Calculations on KIn2Cl3 (space group Immm, No. 71) with PBE0 yield a calculated minimum vertical band gap of 3.365 eV.

With GGA-PBEsol, we obtain for CaPb2Zr3O9 (space group Amm2, No. 38) (-1% uniaxial strain along [010]) a cell length a of 12.33 Å, a b lattice parameter of 5.760 Å, a c-axis lattice parameter of 6.026 Å, a theoretical density of 6.768 g/cm^3, an avg. NN distance rNN of 2.081 Å and a minimum first-shell distance around Pb of 2.340 Å.

With r²SCAN, we obtain for Li2Pd3SC8 (space group R-3m, No. 166) a calculated band gap Eg of 0.00 eV.

Calculations on a sheet of SnPbSSe (+0.75% biaxial strain in its plane) with HSE06@PBE (remark: doubtful) yield an ionization potential of 4.94 eV.

With rev-vdW-DF2, we obtain for GaAlB2N4 (space group P-6m2, No. 187) a direction-averaged hole mass mh (harmonic mean) of 0.541 m0.

Calculations on TaNbC2 (space group P-6m2) (-1.2% biaxial strain in the (10-10) plane) with GGA-PBE yield a c-axis lattice parameter of 10.59 Å, a theoretical density of 10.96 g/cm^3, an avg. NN distance rNN of 2.210 Å, a minimum first-shell distance around Ta of 2.176 Å, a maximum first-shell Ta–neighbour separation r_max of 2.312 Å and a strain perpendicular to the (10-10) plane of 0.730 %.

With PBEsol+D3(BJ), we obtain for AsAlO3 (space group R3m) a bulk elastic modulus of 119 GPa.

With GGA-PBEsol, we obtain for MoFe2Al (space group Fm-3m, No. 225) (remark: not the ground state) a theoretical density of 8.060 g/cm^3, an avg. NN distance rNN of 2.504 Å, a cell length a of 5.782 Å and a Mo-site bond length averaged over the 8 nearest neighbours of 2.504 Å.